Within WC, In2NiPdZn2Zr4 [Amm2, no. 38] (remark: doubtful: it includes the strain energy of another functional's geometry) is found to have an energy of mixing from ZnZr2NiIn and ZnZr2PdIn in the Cmmm structure of 2.665 meV/atom.